Formula & Symmetry & Functional & Result \\
\hline
HgIn2(P2S6)2 & P2 & r2SCAN+rVV10 & bulk elastic modulus 28 GPa \\
ZnBe4O5 & I-4 & DFT-r2SCAN & magnetic moment per atom 0.00 μB per atom \\
K2GdBr5 & Pnma & r2SCAN+U, at the ground state's structure & predicted Ce³⁺ 5d level position below the host CBM 0.76 eV \\
CsMg4B3N6 & C2/m & DFT-r2SCAN & magnetic moment per atom 0.00 μB per atom \\